Simulation summary

Si (Fd-3m), ordered alloy with B on 1 of 16 Si sites, neutral Si15B cell of symmetry F-43m, in tension along [111], other stresses relaxed | HSE06 on r2SCAN geometries (remark: on a coarse k-mesh that may miss the band edges) | HOMO–LUMO gap at the maximum r2SCAN stress (zero if the dopant introduces carriers): 0.00 eV
free-standing monolayer 2H-WSe2 | G0W0 from r2SCAN | computed bandgap: 2.35 eV
free-standing monolayer 1T-ZrSe2 | G0W0 from r2SCAN | computed bandgap: 1.74 eV
MgO (Fm-3m), cleavage on the (211) plane, cut between atomic planes 0.86 Å apart, with Mg and O outermost on both sides | DFT-r2SCAN (remark: on a k-mesh that may miss the band edges) | computed Eg with the two halves rigidly pulled apart by 1.05 Å: 2.30 eV | computed Eg with the two halves rigidly pulled apart by 1.4 Å: 1.24 eV | computed Eg with the two halves rigidly pulled apart by 1.9 Å: 0.20 eV | computed Eg with the two halves rigidly pulled apart by 2.6 Å: 0.11 eV | computed Eg with the two halves rigidly pulled apart by 3.6 Å: 0.22 eV
cubic InP (F-43m), under equibiaxial tensile strain in the (111) plane, relaxed along the normal | HSE06 on r2SCAN geometries (remark: on a coarse k-mesh that may miss the band edges) | band-gap energy at the highest point of the r2SCAN stress–strain curve: 0.25 eV
symmetric [1-10] tilt grain boundary on the (112) plane in rutile TiO2 | DFT-HSE06 (remark: from thin grains and few k-points, so it can be tenths of an eV off; may depend on the cell's size) | computed bandgap: 3.63 eV | highest filled level measured from the bulk valence band maximum: -0.12 eV | lowest unoccupied level minus the bulk CBM: 0.12 eV
hexagonal ZnO (P6_3mc), WZ, [10-10] tension, other σij = 0 | HSE06 on r2SCAN geometries (remark: on a coarse k-mesh that may miss the band edges) | band-gap energy at the highest point of the r2SCAN stress–strain curve: 2.17 eV
Σ3 (10-10) twin boundary in corundum Al2O3 | DFT-HSE06 (remark: from thin grains and few k-points, so it can be tenths of an eV off) | computed bandgap: 7.66 eV | highest filled level measured from the bulk valence band maximum: 0.49 eV | lowest unoccupied level minus the bulk CBM: -0.01 eV
hexagonal Si3N4 (P6_3/m), β-Si3N4 structure, equibiaxial tensile strain in the (0001) plane, out-of-plane lattice relaxed | DFT-r2SCAN (remark: on a k-mesh that may miss the band edges) | computed bandgap under a biaxial strain of 0%: 4.99 eV | computed bandgap under a biaxial strain of 0.8%: 5.13 eV | computed bandgap under a biaxial strain of 2%: 4.97 eV | computed bandgap under a biaxial strain of 4%: 4.43 eV | computed bandgap under a biaxial strain of 6%: 3.81 eV | computed bandgap under a biaxial strain of 8%: 3.02 eV
GaAs (F-43m), ordered alloy formed by replacing 1 out of every 8 As atoms with Si, Ga8As7Si (F-43m), uncharged cell, stretched in the [111] direction with all other strains free to relax | HSE06 on r2SCAN geometries (remark: on a coarse k-mesh that may miss the band edges) | HOMO–LUMO gap at the maximum r2SCAN stress (zero if the dopant introduces carriers): 0.00 eV
Ge (Fd-3m), in biaxial tension in (110), equal strains in the plane, free along its normal | DFT-r2SCAN (remark: on a coarse k-mesh that may miss the band edges) | band-gap energy at the highest point of the r2SCAN stress–strain curve: 0.00 eV
GaN (P63mc), ordered alloy with Si on 1 of 8 N sites, wurtzite structure, neutral Ga8N7Si cell of symmetry P3m1, in tension along [0001], other stresses relaxed | HSE06 on r2SCAN geometries (remark: on a coarse k-mesh that may miss the band edges) | HOMO–LUMO gap at the maximum r2SCAN stress (zero if the dopant introduces carriers): 0.00 eV
HfO2 (P21/c), baddeleyite structure, axes a < b < c, β = 100°, in biaxial tension in (001), equal strains in the plane, free along its normal | HSE06 on r2SCAN geometries (remark: on a coarse k-mesh that may miss the band edges) | band-gap energy at the highest point of the r2SCAN stress–strain curve: 5.66 eV
AlN (P6_3mc), ordered alloy formed by replacing 1 out of every 8 N atoms with C, wurtzite structure, neutral Al8N7C cell of symmetry Cm, in tension along [0001], other stresses relaxed | HSE06 on r2SCAN geometries (remark: the cell distorts with no load, and only one orientation of that was followed; on a coarse k-mesh that may miss the band edges) | HOMO–LUMO gap at the maximum r2SCAN stress (zero if the dopant introduces carriers): 0.54 eV
free-standing monolayer MoSi2N4 | G0W0 from r2SCAN | computed bandgap: 2.65 eV
cubic BAs (F-43m), under uniaxial tension along [111], all other stress components relaxed | DFT-r2SCAN (remark: on a coarse k-mesh that may miss the band edges) | band-gap energy at the highest point of the r2SCAN stress–strain curve: 0.48 eV
SiC (F-43m), in shear on (111) along [1-10], other stresses relaxed | DFT-r2SCAN (remark: on a k-mesh that may miss the band edges) | computed bandgap under a shear strain of 38.5%: 0.00 eV | computed bandgap under a shear strain of 42%: 0.00 eV
the Σ5 (210)[001] symmetric tilt grain boundary in rutile SnO2 | DFT-r2SCAN (remark: from thin grains and few k-points, so it can be tenths of an eV off; the two grains' band edges are offset, which narrows the gap; may depend on the cell's size) | computed bandgap: 1.64 eV
cubic CaF2 (Fm-3m), CaF2 prototype, tensile axis ∥ [110], all other σij = 0 | HSE06 on r2SCAN geometries (remark: past the first instability in r2SCAN; on a coarse k-mesh that may miss the band edges) | band-gap energy at the highest point of the r2SCAN stress–strain curve: 8.32 eV
rhombohedral LiNbO3 (R3c), LiNbO3-type, equibiaxial tensile strain in the (10-10) plane, relaxed along the plane normal | HSE06 on r2SCAN geometries (remark: on a coarse k-mesh that may miss the band edges) | band-gap energy at the highest point of the r2SCAN stress–strain curve: 4.88 eV
trigonal La2O3 (P-3m1), A-type structure, in shear on (11-20) along [0001], other stresses relaxed | HSE06 on r2SCAN geometries (remark: the indices depend on the axes' setting, which may be turned 180° about c from the usual one; on a coarse k-mesh that may miss the band edges) | band-gap energy at the highest point of the r2SCAN stress–strain curve: 4.61 eV
C (Fd-3m), in tension along [210], other stresses relaxed | DFT-r2SCAN (remark: past the first instability in r2SCAN; on a coarse k-mesh that may miss the band edges) | band-gap energy at the highest point of the r2SCAN stress–strain curve: 0.00 eV
CdTe (F-43m), in shear on (111) along [1-10], other stresses relaxed | HSE06 on r2SCAN geometries (remark: on a coarse k-mesh that may miss the band edges) | band-gap energy at the highest point of the r2SCAN stress–strain curve: 0.92 eV
free-standing monolayer MoSSe (Janus 2H) | dielectric-dependent range-separated hybrid r2SCAN | computed bandgap: 2.59 eV